{"compound": "Ag adatom on free-standing graphene with a divacancy having 4 edge C atoms substituted by N", "method": "r2SCAN+rVV10", "remark": "this method missed its lab check", "depth of the deepest binding site below the free-atom energy (positive if bound) [eV]": 2.53, "transition-state energy relative to the isolated atom, for passage through the sheet [eV]": -2.29, "adsorption energy at the most stable site relative to bulk Ag, negative if more stable than the bulk [eV]": 0.64, "energy of the penetration transition state referenced to bulk Ag [eV]": 0.88, "energy at the global minimum site vs. adatom on the pristine sheet [eV]": -2.25, "transition-state energy of through-layer migration, adatom on the pristine layer as reference [eV]": -2.01}
{"compound": "single Sr atom on a freestanding h-BN sheet, one layer thick, with one N atom removed", "method": "r2SCAN+rVV10", "remark": "this method missed its lab check", "depth of the deepest binding site below the free-atom energy (positive if bound) [eV]": 1.42, "transition-state energy relative to the isolated atom, for passage through the sheet [eV]": 4.63, "adsorption energy at the most stable site relative to bulk Sr, negative if more stable than the bulk [eV]": 0.56, "energy of the penetration transition state referenced to bulk Sr [eV]": 6.61, "energy at the global minimum site vs. adatom on the pristine sheet [eV]": -1.20, "transition-state energy of through-layer migration, adatom on the pristine layer as reference [eV]": 4.85}
{"compound": "single Cu atom on freestanding pristine monolayer GaSe", "method": "rev-vdW-DF2 on r2SCAN+rVV10 geometries", "remark": "the same calculation in r2SCAN+rVV10 missed its lab check", "depth of the deepest binding site below the free-atom energy (positive if bound) [eV]": 1.35, "transition-state energy relative to the isolated atom, for passage through the sheet [eV]": -0.58}
{"compound": "one Ga atom on free-standing pristine monolayer 1H-TaS2", "method": "RPBE on rev-vdW-DF2 geometries", "remark": "the same calculation in r2SCAN+rVV10 missed its lab check", "depth of the deepest binding site below the free-atom energy (positive if bound) [eV]": 2.68, "transition-state energy relative to the isolated atom, for passage through the sheet [eV]": 2.06}
{"compound": "tetragonal copper dialuminide (CuAl2)", "space_group": "I4/mcm", "system": "Mo_Al + O_i defect complex, θ phase structure, 96-site supercell, 2.24 Å apart, sharing no host neighbours, O beside 3 Al", "method": "PBEsol on rescaled r2SCAN geometries", "remark": "not checked against measurements; the interaction reaches far, so further shells and periodic images may matter", "Eb (positive if bound) [eV]": -0.592}
{"compound": "single V adatom on a free-standing pristine 1H-MoSe2 monolayer", "method": "RPBE on r2SCAN+rVV10 geometries", "remark": "the same calculation in r2SCAN+rVV10 missed its lab check", "depth of the deepest binding site below the free-atom energy (positive if bound) [eV]": 1.79}
{"compound": "Cu adatom on free-standing graphene with a divacancy having 4 edge C atoms substituted by N", "method": "RPBE on r2SCAN+rVV10 geometries", "remark": "the same calculation in r2SCAN+rVV10 missed its lab check", "depth of the deepest binding site below the free-atom energy (positive if bound) [eV]": 4.37, "energy at the global minimum site vs. adatom on the pristine sheet [eV]": -4.47}
{"compound": "Y adatom on free-standing 1L 1H-MoS2 with one top-face S atom exchanged for O", "method": "HSE06+rVV10 on r2SCAN+rVV10 geometries", "remark": "the same calculation in r2SCAN+rVV10 missed its lab check", "depth of the deepest binding site below the free-atom energy (positive if bound) [eV]": 4.26, "transition-state energy relative to the isolated atom, for passage through the sheet [eV]": 0.14, "energy at the global minimum site vs. adatom on the pristine sheet [eV]": -1.67, "transition-state energy of through-layer migration, adatom on the pristine layer as reference [eV]": 2.73}
{"compound": "lone Ag atom on unsupported monolayer 1H-MoS2 with one S vacancy on the upper face, under 2% in-plane biaxial tension", "method": "r2SCAN+rVV10", "remark": "this method missed its lab check", "depth of the deepest binding site below the free-atom energy (positive if bound) [eV]": 2.86, "transition-state energy relative to the isolated atom, for passage through the sheet [eV]": 2.13, "adsorption energy at the most stable site relative to bulk Ag, negative if more stable than the bulk [eV]": 0.30, "energy of the penetration transition state referenced to bulk Ag [eV]": 5.30, "energy at the global minimum site vs. adatom on the pristine sheet [eV]": -2.00, "transition-state energy of through-layer migration, adatom on the pristine layer as reference [eV]": 3.00}
{"compound": "Cr adatom on a free-standing 1H-WSe2 monolayer with a nearest-neighbour Se divacancy in the top layer", "method": "r2SCAN+rVV10", "remark": "this method missed its lab check", "depth of the deepest binding site below the free-atom energy (positive if bound) [eV]": 2.82, "transition-state energy relative to the isolated atom, for passage through the sheet [eV]": 0.19, "adsorption energy at the most stable site relative to bulk Cr, negative if more stable than the bulk [eV]": 0.93, "energy of the penetration transition state referenced to bulk Cr [eV]": 3.94, "energy at the global minimum site vs. adatom on the pristine sheet [eV]": -1.93, "transition-state energy of through-layer migration, adatom on the pristine layer as reference [eV]": 1.08}
{"compound": "cubic silver (Ag)", "space_group": "Fm-3m", "system": "In-Pt complex formed by replacing two Ag atoms with one In and one Pt, separated by 4.14 Å, their lattice sites by 4.11 Å, 4 host atoms adjacent to both, 108-site supercell", "method": "RPBE on rescaled r2SCAN geometries", "remark": "the same calculation in r2SCAN missed its lab check on indium's pairs in Cu and Ag; may not be converged with the k-mesh", "Eb (positive if bound) [eV]": -0.039}
{"compound": "one Ti atom on free-standing graphene with a single C vacancy, at 6% biaxial tension", "method": "RPBE on r2SCAN+rVV10 geometries", "remark": "the same calculation in r2SCAN+rVV10 missed its lab check", "depth of the deepest binding site below the free-atom energy (positive if bound) [eV]": 8.75, "transition-state energy relative to the isolated atom, for passage through the sheet [eV]": -6.70, "energy at the global minimum site vs. adatom on the pristine sheet [eV]": -6.87, "transition-state energy of through-layer migration, adatom on the pristine layer as reference [eV]": -4.82}
{"compound": "one Ni atom on a free-standing trigonal-prismatic (1H) WS2 monolayer missing one S atom from its upper face", "method": "rev-vdW-DF2 on r2SCAN+rVV10 geometries", "remark": "the same calculation in r2SCAN+rVV10 missed its lab check", "depth of the deepest binding site below the free-atom energy (positive if bound) [eV]": 4.43, "transition-state energy relative to the isolated atom, for passage through the sheet [eV]": 0.37, "energy at the global minimum site vs. adatom on the pristine sheet [eV]": -1.27, "transition-state energy of through-layer migration, adatom on the pristine layer as reference [eV]": 3.54}
{"compound": "In single atom + 21.8° 5/7 tilt GB (B-B bonds) in free-standing h-BN monolayer", "method": "RPBE on r2SCAN+rVV10 geometries", "remark": "the same calculation in r2SCAN+rVV10 missed its lab check", "depth of the deepest binding site below the free-atom energy (positive if bound) [eV]": 0.30, "transition-state energy relative to the isolated atom, for passage through the sheet [eV]": 6.53, "energy at the global minimum site vs. adatom on the pristine sheet [eV]": -0.40, "transition-state energy of through-layer migration, adatom on the pristine layer as reference [eV]": 6.43}
{"compound": "one Mn adatom on freestanding monolayer h-BN with a ring vacancy of six atoms whose 6 edge atoms each bear one H", "method": "rev-vdW-DF2 on r2SCAN+rVV10 geometries", "remark": "the same calculation in r2SCAN+rVV10 missed its lab check", "depth of the deepest binding site below the free-atom energy (positive if bound) [eV]": 0.15, "transition-state energy relative to the isolated atom, for passage through the sheet [eV]": 1.08, "energy at the global minimum site vs. adatom on the pristine sheet [eV]": 0.01, "transition-state energy of through-layer migration, adatom on the pristine layer as reference [eV]": 1.24}
{"compound": "cubic aluminum (Al)", "space_group": "Fm-3m", "system": "Mg_Al + O_i defect complex, 108-site supercell, pair separation 3.34 Å, 2 common host neighbors, O coordinated by 4 Al", "method": "RPBE on rescaled r2SCAN geometries", "remark": "not checked against measurements; takes r2SCAN's k-mesh correction, which is too large for this functional; may not be converged with the k-mesh", "Eb (positive if bound) [eV]": -0.006}